Computed values

Crystal  Space group  Method  Result
CuInZrSe$_{3}$ (010) surface  No. 63  r2SCAN+rVV10  surface energy 0.29 J m-2
Dy$_{2}$NiSi$_{6}$  No. 64  r2SCAN  heat of formation -0.60 eV/atom